r²SCAN+D4 predicts that an ultrathin sheet of rhombohedral Bi2Te3 (R-3m, rhombohedral) (1 layer) has a ΔHf of -0.22 eV atom⁻¹.